Within rev-vdW-DF2, Ru(acac)2(CO)2 adsorbed on Ru(10-15) precovered with 4.1 CH3 per nm² (1.69 nm² cell, acac: acetylacetonate) is found to have a longest Ru-C bond length in the adsorbate of 2.11 angstrom.